## Sr2CrTiO6 [C2/m]
r2SCAN+U results
bulk/shear modulus ratio: 1.69
longitudinal acoustic velocity: 7.94 km/s
transverse wave speed cT: 4.56 km/s
Debye sound velocity vD: 5.07 km/s
Debye temp.: 668 K
κL,min: 1.9 W/mK

## Sr2Ru2GeSi [P4mm]
r²SCAN results
bulk modulus B0: 36 GPa

## Ba2CdGa7 [P-4m2]
r²SCAN results
mean net atomic charge of Ba from Bader analysis: 1.21 e
mean net atomic charge of Cd from Bader analysis: -0.17 e
mean net atomic charge of Ga from Bader analysis: -0.32 e

## Pd14InTe [P4/mmm]
r²SCAN results
absorptive part of the interband relative permittivity at 3 eV: 11
absorptive part of the interband relative permittivity at 5 eV: 5.5